Relaxed structures from a DFT study of Ti substituting for Si at the Σ9 (221)[1-10] symmetric tilt grain boundary in fluorite CoSi2

They can include metastable forms and reference structures, such as a clean host or a free molecule. Learned potentials proposed many of the starting structures, and made any amorphous part.

A periodic cell (Co84Si167Ti), relaxed in r2SCAN with the first 42 atoms held:
252
Lattice="11.276 0 0 0 11.276 0 0 0 24.9794" pbc="T T T"
Si 0.94 6.16 0.242
Si 4.698 6.16 0.242
Si 8.457 6.16 0.242
Co 2.819 4.987 0.597
Co 6.578 4.987 0.597
Co 10.336 4.987 0.597
Si 0.94 3.656 0.816
Si 4.698 3.656 0.816
Si 8.457 3.656 0.816
Si 2.819 9.243 1.074
Si 6.578 9.243 1.074
Si 10.336 9.243 1.074
Co 0.94 8.095 1.354
Co 4.698 8.095 1.354
Co 8.457 8.095 1.354
Si 2.819 6.859 1.876
Si 6.578 6.859 1.876
Si 10.336 6.859 1.876
Si 0.94 1.265 1.994
Si 4.698 1.265 1.994
Si 8.457 1.265 1.994
Si 0.94 6.903 22.986
Si 4.698 6.903 22.986
Si 8.457 6.903 22.986
Si 2.819 1.221 23.104
Si 6.578 1.221 23.104
Si 10.336 1.221 23.104
Co 0.94 2.457 23.626
Co 4.698 2.457 23.626
Co 8.457 2.457 23.626
Si 2.819 3.605 23.905
Si 6.578 3.605 23.905
Si 10.336 3.605 23.905
Si 0.94 9.294 24.164
Si 4.698 9.294 24.164
Si 8.457 9.294 24.164
Co 2.819 10.625 24.382
Co 6.578 10.625 24.382
Co 10.336 10.625 24.382
Si 0.94 0.522 24.738
Si 4.698 0.522 24.738
Si 8.457 0.522 24.738
Co 2.82 0.004 2.095
Co 6.577 0.006 2.101
Co 10.338 0.005 2.102
Si 2.819 4.39 2.746
Si 6.58 4.389 2.749
Si 10.335 4.388 2.749
Si 0.94 9.988 2.712
Si 4.7 9.988 2.712
Si 8.458 9.989 2.711
Co 0.94 3.139 3.105
Co 4.699 3.139 3.106
Co 8.458 3.137 3.112
Si 2.821 1.876 3.56
Si 6.58 1.875 3.576
Si 10.338 1.875 3.576
Si 0.94 7.51 3.614
Si 4.701 7.51 3.615
Si 8.458 7.512 3.615
Co 2.821 6.279 4.071
Co 6.582 6.278 4.071
Co 10.335 6.278 4.07
Si 2.823 10.668 4.403
Si 6.58 10.675 4.41
Si 10.341 10.675 4.411
Si 0.939 5.016 4.477
Si 4.702 5.016 4.478
Si 8.459 5.011 4.496
Co 0.943 9.425 4.88
Co 4.704 9.426 4.879
Co 8.461 9.432 4.877
Si 0.942 2.533 5.35
Si 4.709 2.534 5.35
Si 8.463 2.534 5.362
Si 2.824 8.172 5.378
Si 6.585 8.171 5.376
Si 10.339 8.171 5.375
Co 2.826 1.262 5.741
Co 6.583 1.267 5.769
Co 10.345 1.267 5.769
Si 0.949 0.013 6.228
Si 4.704 0.013 6.228
Si 8.464 0.018 6.228
Si 2.827 5.661 6.269
Si 6.595 5.662 6.268
Si 10.335 5.662 6.267
Co 0.938 4.407 6.692
Co 4.716 4.407 6.693
Co 8.465 4.396 6.721
Si 6.587 3.131 7.126
Si 10.345 3.131 7.126
Si 2.827 3.15 7.05
Si 0.944 8.793 7.1
Si 4.713 8.793 7.1
Si 8.466 8.799 7.093
Co 2.829 7.546 7.595
Co 6.599 7.544 7.59
Co 10.335 7.544 7.59
Si 2.832 0.65 7.975
Si 6.586 0.655 8
Si 10.352 0.655 7.999
Si 0.944 6.295 8.031
Si 4.716 6.295 8.031
Si 8.468 6.28 8.062
Co 0.957 10.666 8.437
Co 4.707 10.666 8.437
Co 8.47 10.665 8.428
Si 0.943 3.793 8.883
Si 4.722 3.793 8.883
Si 8.47 3.79 8.914
Si 2.833 9.435 8.903
Si 6.59 9.435 8.892
Si 10.351 9.435 8.892
Co 2.833 2.56 9.262
Co 6.593 2.525 9.379
Co 10.349 2.525 9.379
Si 8.471 1.282 9.733
Si 0.98 1.293 9.754
Si 4.687 1.294 9.754
Si 2.832 6.961 9.765
Si 6.604 6.966 9.759
Si 10.338 6.966 9.759
Co 0.926 5.7 10.277
Co 4.738 5.7 10.276
Si 2.833 4.478 10.403
Co 8.47 5.671 10.354
Si 6.584 4.423 10.469
Si 10.358 4.422 10.468
Si 0.951 10.066 10.638
Si 4.717 10.065 10.638
Si 8.472 10.07 10.626
Co 2.834 8.824 11.177
Co 6.598 8.828 11.17
Co 10.347 8.829 11.17
Si 0.951 7.66 11.427
Si 4.718 7.66 11.427
Si 8.473 7.672 11.432
Si 6.571 2.026 11.695
Si 10.371 2.027 11.696
Ti 2.834 2.148 11.703
Co 0.94 0.671 11.922
Co 4.728 0.671 11.921
Co 8.472 0.692 11.881
Si 2.834 10.793 12.247
Si 6.621 10.777 12.263
Si 10.323 10.778 12.264
Si 2.836 4.916 12.708
Si 6.609 5.042 12.737
Si 10.341 5.042 12.737
Co 4.699 6.196 13.05
Co 0.973 6.197 13.051
Co 8.474 6.25 13.077
Si 2.835 7.524 13.298
Si 6.573 7.551 13.302
Si 10.373 7.551 13.302
Si 0.947 2.007 13.64
Si 4.723 2.008 13.639
Si 8.473 2.014 13.596
Co 6.604 3.156 13.913
Co 10.342 3.157 13.914
Co 2.835 3.131 14.052
Si 0.953 4.383 14.407
Si 4.714 4.383 14.406
Si 8.472 4.395 14.391
Si 2.834 9.94 14.445
Si 6.592 9.958 14.465
Si 10.351 9.958 14.465
Co 0.953 11.216 14.597
Co 4.714 11.216 14.596
Co 8.471 11.228 14.564
Si 6.593 1.243 15.219
Si 10.348 1.244 15.22
Si 0.954 6.845 15.213
Si 4.713 6.845 15.211
Si 8.472 6.859 15.23
Si 2.832 1.21 15.259
Co 2.833 8.087 15.584
Co 6.587 8.098 15.59
Co 10.355 8.098 15.59
Si 6.597 3.758 16.144
Si 10.345 3.758 16.144
Si 0.959 9.359 16.062
Si 4.705 9.359 16.062
Si 8.47 9.367 16.055
Si 2.832 3.776 16.225
Co 0.942 5 16.599
Co 4.72 4.999 16.599
Co 8.469 4.997 16.586
Si 0.946 0.575 16.914
Si 4.714 0.575 16.914
Si 8.468 0.58 16.897
Si 2.83 6.255 17.003
Si 6.593 6.258 17.005
Si 10.343 6.258 17.005
Co 2.829 1.818 17.417
Co 6.59 1.828 17.385
Co 10.344 1.828 17.385
Si 2.828 8.72 17.836
Si 6.587 8.725 17.837
Si 10.345 8.725 17.837
Si 0.944 3.092 17.894
Si 4.712 3.091 17.894
Si 8.466 3.097 17.887
Co 8.465 9.991 18.245
Co 0.948 9.983 18.253
Co 4.707 9.983 18.253
Si 2.826 11.226 18.728
Si 6.585 11.239 18.72
Si 10.344 11.239 18.721
Si 0.944 5.636 18.782
Si 4.709 5.636 18.782
Si 8.465 5.632 18.774
Co 2.826 6.881 19.226
Co 6.587 6.886 19.225
Co 10.341 6.886 19.226
Si 2.825 2.504 19.618
Si 6.586 2.498 19.598
Si 10.34 2.499 19.597
Si 0.945 8.146 19.633
Si 4.705 8.146 19.633
Si 8.462 8.151 19.628
Co 0.942 3.762 20.103
Co 4.705 3.762 20.103
Co 8.462 3.76 20.101
Si 0.942 10.626 20.477
Si 4.703 10.626 20.477
Si 8.46 10.628 20.472
Si 2.822 5.013 20.579
Si 6.583 5.014 20.575
Si 10.338 5.014 20.575
Co 2.822 0.613 20.911
Co 6.58 0.615 20.909
Co 10.339 0.615 20.909
Si 0.94 1.847 21.37
Si 4.701 1.847 21.37
Si 8.459 1.847 21.368
Si 2.822 7.504 21.407
Si 6.581 7.505 21.409
Si 10.338 7.505 21.409
Co 0.941 8.769 21.873
Co 4.7 8.769 21.872
Co 8.459 8.771 21.871
Si 2.82 10.011 22.238
Si 6.579 10.013 22.237
Si 10.337 10.013 22.237
Si 0.941 4.342 22.267
Si 4.702 4.342 22.267
Si 8.459 4.341 22.266
Co 2.82 5.639 22.88
Co 6.578 5.64 22.877
Co 10.338 5.64 22.877

A periodic cell (Co84Si167Ti), relaxed in r2SCAN with the first 42 atoms held:
252
Lattice="11.276 0 0 0 11.276 0 0 0 24.9794" pbc="T T T"
Si 0.94 6.16 0.242
Si 4.698 6.16 0.242
Si 8.457 6.16 0.242
Co 2.819 4.987 0.597
Co 6.578 4.987 0.597
Co 10.336 4.987 0.597
Si 0.94 3.656 0.816
Si 4.698 3.656 0.816
Si 8.457 3.656 0.816
Si 2.819 9.243 1.074
Si 6.578 9.243 1.074
Si 10.336 9.243 1.074
Co 0.94 8.095 1.354
Co 4.698 8.095 1.354
Co 8.457 8.095 1.354
Si 2.819 6.859 1.876
Si 6.578 6.859 1.876
Si 10.336 6.859 1.876
Si 0.94 1.265 1.994
Si 4.698 1.265 1.994
Si 8.457 1.265 1.994
Si 0.94 6.903 22.986
Si 4.698 6.903 22.986
Si 8.457 6.903 22.986
Si 2.819 1.221 23.104
Si 6.578 1.221 23.104
Si 10.336 1.221 23.104
Co 0.94 2.457 23.626
Co 4.698 2.457 23.626
Co 8.457 2.457 23.626
Si 2.819 3.605 23.905
Si 6.578 3.605 23.905
Si 10.336 3.605 23.905
Si 0.94 9.294 24.164
Si 4.698 9.294 24.164
Si 8.457 9.294 24.164
Co 2.819 10.625 24.382
Co 6.578 10.625 24.382
Co 10.336 10.625 24.382
Si 0.94 0.522 24.738
Si 4.698 0.522 24.738
Si 8.457 0.522 24.738
Co 2.821 0.008 2.092
Co 6.578 0.012 2.088
Co 10.336 0.008 2.092
Si 0.94 9.992 2.701
Si 4.699 9.992 2.701
Si 8.457 9.992 2.701
Si 2.814 4.389 2.751
Si 6.578 4.39 2.751
Si 10.343 4.389 2.751
Co 0.941 3.144 3.139
Co 4.696 3.141 3.107
Co 8.461 3.14 3.108
Si 2.819 1.875 3.574
Si 6.579 1.883 3.567
Si 10.339 1.875 3.574
Si 0.94 7.503 3.612
Si 4.691 7.506 3.616
Si 8.467 7.507 3.616
Co 2.805 6.261 4.091
Co 6.579 6.281 4.067
Co 10.353 6.261 4.091
Si 2.82 10.681 4.399
Si 6.58 10.689 4.398
Si 10.339 10.681 4.399
Si 4.701 5.014 4.495
Si 8.457 5.014 4.495
Si 0.941 4.992 4.571
Co 0.942 9.432 4.862
Co 4.706 9.442 4.864
Co 8.454 9.443 4.865
Si 2.827 8.189 5.345
Si 10.333 8.189 5.346
Si 0.943 2.535 5.387
Si 4.7 2.544 5.356
Si 8.462 2.545 5.356
Si 6.58 8.182 5.359
Co 2.827 1.265 5.762
Co 6.582 1.28 5.761
Co 10.337 1.265 5.762
Si 0.945 0.012 6.218
Si 4.706 0.028 6.218
Si 8.458 0.028 6.219
Si 2.823 5.649 6.292
Si 6.582 5.676 6.269
Si 10.34 5.651 6.293
Co 4.718 4.402 6.718
Co 8.447 4.402 6.72
Co 0.944 4.366 6.834
Si 2.845 3.126 7.12
Si 6.583 3.135 7.125
Si 10.319 3.126 7.119
Si 0.944 8.798 7.074
Si 4.721 8.841 7.087
Si 8.447 8.841 7.087
Co 2.865 7.584 7.545
Co 10.302 7.584 7.547
Co 6.584 7.578 7.578
Si 2.803 0.682 7.998
Si 6.586 0.672 7.985
Si 10.368 0.683 7.998
Si 4.726 6.304 8.033
Si 8.442 6.304 8.035
Si 0.946 6.38 7.958
Co 0.948 10.644 8.422
Co 4.694 10.719 8.437
Co 8.478 10.72 8.437
Si 4.687 3.789 8.907
Si 8.483 3.79 8.909
Si 2.836 9.451 8.877
Si 6.586 9.471 8.88
Si 10.336 9.452 8.878
Co 6.585 2.526 9.379
Co 2.683 2.6 9.386
Co 10.489 2.602 9.386
Si 4.635 1.348 9.73
Si 8.538 1.35 9.73
Si 2.859 6.993 9.709
Si 6.586 6.989 9.742
Si 10.312 6.994 9.711
Si 0.948 1.207 9.761
Co 0.947 5.754 10.116
Si 2.839 4.581 10.346
Si 10.332 4.582 10.348
Co 4.745 5.703 10.322
Co 8.424 5.703 10.327
Si 6.585 4.425 10.463
Si 0.949 10.05 10.633
Si 4.706 10.065 10.618
Si 8.468 10.066 10.618
Co 2.828 8.806 11.148
Co 6.588 8.846 11.148
Co 10.347 8.806 11.15
Si 0.95 7.639 11.35
Si 4.72 7.681 11.42
Si 8.455 7.682 11.422
Si 2.873 1.898 11.662
Si 10.299 1.898 11.662
Si 6.585 2.022 11.687
Ti 0.948 3.561 11.713
Co 0.948 0.629 11.929
Co 4.717 0.674 11.866
Co 8.454 0.675 11.866
Si 2.848 10.735 12.256
Si 10.324 10.736 12.257
Si 6.586 10.774 12.258
Si 2.933 5.029 12.67
Si 6.593 5.048 12.724
Si 10.248 5.03 12.674
Co 0.953 6.125 12.935
Co 4.731 6.25 13.069
Co 8.45 6.251 13.071
Si 2.801 7.527 13.271
Si 10.378 7.529 13.271
Si 6.589 7.583 13.299
Si 4.719 1.997 13.586
Si 8.462 1.996 13.587
Si 0.953 1.894 13.709
Co 2.807 3.123 13.837
Co 10.373 3.123 13.838
Co 6.59 3.144 13.883
Si 0.951 4.373 14.379
Si 4.704 4.373 14.366
Si 8.474 4.373 14.368
Si 2.83 9.956 14.471
Si 6.59 9.953 14.466
Si 10.351 9.955 14.471
Co 4.717 11.223 14.57
Co 8.463 11.223 14.57
Co 0.952 11.194 14.671
Si 0.952 6.829 15.133
Si 2.851 1.232 15.226
Si 6.589 1.241 15.215
Si 10.326 1.232 15.226
Si 4.719 6.848 15.223
Si 8.462 6.848 15.225
Co 2.819 8.072 15.559
Co 6.589 8.098 15.6
Co 10.359 8.072 15.56
Si 2.838 3.732 16.098
Si 6.589 3.741 16.123
Si 10.34 3.732 16.098
Si 0.95 9.334 16.078
Si 4.7 9.354 16.051
Si 8.476 9.354 16.051
Co 0.95 4.976 16.531
Co 4.706 4.973 16.558
Co 8.47 4.973 16.559
Si 0.95 0.57 16.933
Si 4.713 0.572 16.902
Si 8.462 0.572 16.901
Si 2.825 6.236 16.982
Si 6.587 6.237 16.993
Si 10.35 6.236 16.982
Co 2.835 1.83 17.382
Co 6.586 1.822 17.38
Co 10.337 1.83 17.381
Si 2.824 8.708 17.822
Si 6.586 8.718 17.839
Si 10.347 8.708 17.822
Si 0.948 3.094 17.872
Si 4.71 3.092 17.883
Si 8.461 3.091 17.883
Co 4.699 9.979 18.241
Co 8.47 9.979 18.241
Co 0.946 9.97 18.262
Si 0.946 5.614 18.731
Si 4.705 5.619 18.749
Si 8.464 5.619 18.75
Si 2.822 11.236 18.715
Si 6.583 11.23 18.715
Si 10.345 11.235 18.716
Co 2.823 6.868 19.206
Co 6.583 6.872 19.215
Co 10.344 6.868 19.207
Si 2.824 2.495 19.59
Si 6.582 2.493 19.591
Si 10.341 2.495 19.59
Si 0.945 8.131 19.632
Si 4.7 8.136 19.622
Si 8.465 8.136 19.622
Co 0.944 3.758 20.087
Co 4.704 3.757 20.095
Co 8.46 3.757 20.094
Si 0.942 10.623 20.476
Si 4.7 10.623 20.467
Si 8.461 10.622 20.467
Si 2.822 5.006 20.566
Si 6.581 5.007 20.57
Si 10.34 5.006 20.566
Co 2.821 0.614 20.907
Co 6.58 0.61 20.906
Co 10.339 0.614 20.907
Si 0.941 1.848 21.363
Si 4.7 1.845 21.366
Si 8.458 1.845 21.365
Si 2.821 7.497 21.395
Si 6.58 7.499 21.4
Si 10.339 7.497 21.395
Co 0.941 8.767 21.87
Co 4.699 8.766 21.865
Co 8.459 8.766 21.865
Si 2.82 10.01 22.235
Si 6.578 10.009 22.235
Si 10.337 10.01 22.235
Si 0.942 4.339 22.256
Si 4.699 4.34 22.261
Si 8.46 4.34 22.26
Co 2.819 5.637 22.87
Co 6.579 5.637 22.873
Co 10.338 5.637 22.87

A periodic cell (Co84Si167Ti), relaxed in r2SCAN with the first 42 atoms held:
252
Lattice="11.276 0 0 0 11.276 0 0 0 24.9794" pbc="T T T"
Si 0.94 6.16 0.242
Si 4.698 6.16 0.242
Si 8.457 6.16 0.242
Co 2.819 4.987 0.597
Co 6.578 4.987 0.597
Co 10.336 4.987 0.597
Si 0.94 3.656 0.816
Si 4.698 3.656 0.816
Si 8.457 3.656 0.816
Si 2.819 9.243 1.074
Si 6.578 9.243 1.074
Si 10.336 9.243 1.074
Co 0.94 8.095 1.354
Co 4.698 8.095 1.354
Co 8.457 8.095 1.354
Si 2.819 6.859 1.876
Si 6.578 6.859 1.876
Si 10.336 6.859 1.876
Si 0.94 1.265 1.994
Si 4.698 1.265 1.994
Si 8.457 1.265 1.994
Si 0.94 6.903 22.986
Si 4.698 6.903 22.986
Si 8.457 6.903 22.986
Si 2.819 1.221 23.104
Si 6.578 1.221 23.104
Si 10.336 1.221 23.104
Co 0.94 2.457 23.626
Co 4.698 2.457 23.626
Co 8.457 2.457 23.626
Si 2.819 3.605 23.905
Si 6.578 3.605 23.905
Si 10.336 3.605 23.905
Si 0.94 9.294 24.164
Si 4.698 9.294 24.164
Si 8.457 9.294 24.164
Co 2.819 10.625 24.382
Co 6.578 10.625 24.382
Co 10.336 10.625 24.382
Si 0.94 0.522 24.738
Si 4.698 0.522 24.738
Si 8.457 0.522 24.738
Co 2.821 0.002 2.097
Co 6.579 0.001 2.105
Co 10.337 0.002 2.096
Si 2.819 4.385 2.75
Si 6.579 4.383 2.747
Si 10.337 4.384 2.749
Si 0.94 9.985 2.713
Si 4.699 9.983 2.716
Si 8.459 9.983 2.715
Co 0.941 3.134 3.108
Co 4.7 3.136 3.108
Co 8.457 3.136 3.108
Si 2.821 1.87 3.57
Si 6.579 1.871 3.574
Si 10.338 1.87 3.57
Si 0.941 7.498 3.612
Si 4.7 7.501 3.614
Si 8.458 7.5 3.613
Co 2.821 6.27 4.07
Co 6.579 6.269 4.07
Co 10.337 6.269 4.07
Si 2.821 10.663 4.405
Si 6.581 10.661 4.412
Si 10.341 10.663 4.404
Si 0.942 5.003 4.489
Si 4.7 5.003 4.495
Si 8.459 5.003 4.494
Co 0.944 9.413 4.879
Co 4.7 9.414 4.884
Co 8.464 9.413 4.883
Si 0.945 2.524 5.356
Si 4.704 2.524 5.354
Si 8.462 2.524 5.354
Si 2.823 8.153 5.386
Si 6.582 8.154 5.385
Si 10.341 8.153 5.386
Co 2.826 1.257 5.755
Co 6.584 1.256 5.763
Co 10.341 1.256 5.755
Si 0.946 0.001 6.235
Si 4.705 0.004 6.221
Si 8.463 0.003 6.221
Si 2.83 5.63 6.261
Si 6.584 5.634 6.26
Si 10.338 5.63 6.26
Co 0.946 4.388 6.707
Co 4.71 4.38 6.718
Co 8.459 4.38 6.718
Si 2.826 3.112 7.131
Si 6.585 3.108 7.128
Si 10.344 3.112 7.131
Si 0.948 8.745 7.088
Si 4.71 8.756 7.096
Si 8.462 8.756 7.095
Co 2.831 7.495 7.601
Co 6.586 7.495 7.597
Co 10.341 7.494 7.6
Si 2.839 0.629 7.982
Si 6.589 0.627 7.986
Si 10.339 0.629 7.982
Si 4.708 6.25 8.073
Si 8.465 6.25 8.072
Si 0.949 6.254 8.069
Co 0.951 10.621 8.426
Co 4.716 10.636 8.412
Co 8.462 10.636 8.412
Si 0.95 3.789 8.9
Si 4.728 3.781 8.909
Si 8.449 3.781 8.908
Si 2.834 9.407 8.874
Si 6.589 9.405 8.87
Si 10.345 9.407 8.875
Co 2.861 2.527 9.375
Co 6.59 2.493 9.376
Co 10.316 2.527 9.375
Si 4.706 1.249 9.738
Si 8.473 1.248 9.739
Ti 0.951 1.254 9.836
Si 2.839 6.924 9.769
Si 6.59 6.933 9.764
Si 10.34 6.924 9.769
Co 4.725 5.639 10.383
Co 8.452 5.639 10.383
Co 0.95 5.651 10.369
Si 2.832 4.395 10.484
Si 6.589 4.36 10.5
Si 10.345 4.395 10.485
Si 0.953 10.004 10.638
Si 4.713 10.047 10.607
Si 8.469 10.047 10.607
Co 2.848 8.796 11.137
Co 6.591 8.814 11.136
Co 10.334 8.795 11.137
Si 0.953 7.661 11.422
Si 4.722 7.66 11.42
Si 8.46 7.66 11.42
Si 2.834 1.967 11.707
Si 6.59 1.984 11.679
Si 10.346 1.967 11.708
Co 4.728 0.643 11.889
Co 8.452 0.643 11.89
Co 0.952 0.569 12.009
Si 2.873 10.729 12.245
Si 10.307 10.729 12.245
Si 6.59 10.738 12.259
Si 2.837 5.097 12.735
Si 6.597 5.108 12.732
Si 10.358 5.097 12.735
Co 0.959 6.276 13.092
Co 4.716 6.277 13.089
Co 8.476 6.276 13.089
Si 2.834 7.609 13.31
Si 6.595 7.609 13.309
Si 10.354 7.609 13.309
Si 0.957 2.016 13.617
Si 4.716 2.024 13.565
Si 8.474 2.023 13.565
Co 6.594 3.175 13.847
Co 2.837 3.169 13.856
Co 10.351 3.169 13.858
Si 0.956 4.408 14.372
Si 4.713 4.407 14.37
Si 8.474 4.407 14.37
Si 2.822 10.02 14.499
Si 6.593 10.003 14.492
Si 10.364 10.021 14.499
Co 4.716 11.265 14.592
Co 8.468 11.265 14.593
Co 0.955 0.002 14.694
Si 2.842 1.287 15.229
Si 6.592 1.287 15.211
Si 10.342 1.286 15.23
Si 0.955 6.888 15.238
Si 4.713 6.888 15.237
Si 8.473 6.888 15.237
Co 2.833 8.135 15.601
Co 6.592 8.133 15.603
Co 10.351 8.135 15.6
Si 2.834 3.774 16.115
Si 6.592 3.774 16.107
Si 10.349 3.774 16.116
Si 0.953 9.391 16.091
Si 4.709 9.399 16.067
Si 8.473 9.399 16.067
Co 0.953 5.007 16.569
Co 4.713 5.007 16.566
Co 8.469 5.008 16.566
Si 0.951 0.618 16.945
Si 4.712 0.61 16.907
Si 8.466 0.61 16.907
Si 2.832 6.269 16.995
Si 6.59 6.27 16.996
Si 10.348 6.27 16.995
Co 2.838 1.867 17.393
Co 6.588 1.861 17.377
Co 10.338 1.867 17.394
Si 6.588 8.747 17.847
Si 0.949 3.122 17.884
Si 4.713 3.126 17.886
Si 8.462 3.126 17.886
Si 2.828 8.747 17.85
Si 10.347 8.747 17.85
Co 0.948 10.009 18.276
Co 4.708 10.013 18.255
Co 8.465 10.013 18.255
Si 2.828 11.266 18.719
Si 6.586 11.268 18.714
Si 10.343 11.266 18.719
Si 0.948 5.64 18.763
Si 4.707 5.641 18.76
Si 8.465 5.641 18.76
Co 2.827 6.893 19.219
Co 6.585 6.895 19.218
Co 10.343 6.893 19.219
Si 2.827 2.516 19.603
Si 6.583 2.513 19.594
Si 10.34 2.517 19.603
Si 0.946 8.156 19.631
Si 4.705 8.161 19.625
Si 8.463 8.161 19.625
Co 0.945 3.773 20.1
Co 4.706 3.775 20.101
Co 8.459 3.775 20.101
Si 0.943 10.64 20.489
Si 4.702 10.639 20.479
Si 8.461 10.639 20.479
Si 2.824 5.023 20.571
Si 6.581 5.026 20.573
Si 10.339 5.023 20.571
Co 2.823 0.627 20.911
Co 6.581 0.627 20.907
Co 10.338 0.628 20.911
Si 0.942 1.858 21.367
Si 4.701 1.859 21.366
Si 8.458 1.86 21.366
Si 2.822 7.508 21.406
Si 6.58 7.509 21.406
Si 10.339 7.508 21.406
Co 0.941 8.772 21.874
Co 4.7 8.773 21.87
Co 8.459 8.773 21.87
Si 2.82 10.019 22.234
Si 6.579 10.02 22.233
Si 10.337 10.02 22.234
Si 0.942 4.345 22.265
Si 4.701 4.346 22.266
Si 8.458 4.346 22.266
Co 2.82 5.64 22.878
Co 6.578 5.642 22.879
Co 10.338 5.64 22.877
